{"formula": "Mn3MoS8", "sg": "R-3m, #166", "xc": "rVV10", "remark": "doubtful: the cell and its end members may not have kept one structure", "energy of mixing ΔE_mix (reference states: MnS2 and MoS2, both in space group R-3m) [meV per atom]": 37.91}